First-principles data

gaseous RhCp(CO)(thf) (name: carbonyl(cyclopentadienyl)(tetrahydrofuran)rhodium) was studied in binary-encounter-Bethe (BEB) theory on Hartree-Fock orbitals with an ωB97M-V threshold (remark: not checked against measurements), where its total cross section for ionization by electron impact at 8 eV equals 0.535 Å², its total cross section for ionization by electron impact at 10 eV equals 1.34 Å², its total cross section for ionization by electron impact at 12 eV equals 2.63 Å², its total cross section for ionization by electron impact at 15 eV equals 5.08 Å², its total cross section for ionization by electron impact at 20 eV equals 10.8 Å² and its total cross section for ionization by electron impact at 30 eV equals 20.1 Å².
Within binary-encounter-Bethe (BEB) theory on G0W0 levels//ωB97X-D3(BJ), gaseous Mo(C2H4)(CO)5 (name: pentacarbonyl(ethylene)molybdenum) (remark: not checked against measurements) is found to have a total cross section for ionization by electron impact at 8 eV of 0.0362 Å², a total cross section for ionization by electron impact at 10 eV of 1.05 Å², a total cross section for ionization by electron impact at 12 eV of 2.16 Å², a total cross section for ionization by electron impact at 15 eV of 3.97 Å², a total cross section for ionization by electron impact at 20 eV of 9.03 Å² and a total cross section for ionization by electron impact at 30 eV of 17.3 Å².
gaseous TiH (name: titanium monohydride) was studied in binary-encounter-Bethe (BEB) theory on G0W0 levels//ωB97X-D3(BJ) (remark: not checked against measurements), where its total cross section for ionization by electron impact at 8 eV equals 0.346 Å², its total cross section for ionization by electron impact at 10 eV equals 1.07 Å², its total cross section for ionization by electron impact at 12 eV equals 1.99 Å², its total cross section for ionization by electron impact at 15 eV equals 3.11 Å², its total cross section for ionization by electron impact at 20 eV equals 4.35 Å² and its total cross section for ionization by electron impact at 30 eV equals 5.52 Å².
gaseous InMe(OSiH3) (name: methyl(siloxo)indium) was studied in binary-encounter-Bethe (BEB) theory on G0W0 levels//ωB97X-D3(BJ) (remark: not checked against measurements), where its total cross section for ionization by electron impact at 8 eV equals 0.00113 Å², its total cross section for ionization by electron impact at 10 eV equals 0.245 Å², its total cross section for ionization by electron impact at 12 eV equals 0.837 Å², its total cross section for ionization by electron impact at 15 eV equals 2.44 Å², its total cross section for ionization by electron impact at 20 eV equals 5.54 Å² and its total cross section for ionization by electron impact at 30 eV equals 9.71 Å².
Within binary-encounter-Bethe (BEB) theory on G0W0 levels//ωB97X-D3(BJ), gaseous W(CO)2 (name: dicarbonyltungsten) (remark: not checked against measurements) is found to have a total cross section for ionization by electron impact at 8 eV of 0.117 Å², a total cross section for ionization by electron impact at 10 eV of 1.29 Å², a total cross section for ionization by electron impact at 12 eV of 2.42 Å², a total cross section for ionization by electron impact at 15 eV of 3.91 Å², a total cross section for ionization by electron impact at 20 eV of 6.72 Å² and a total cross section for ionization by electron impact at 30 eV of 10.4 Å².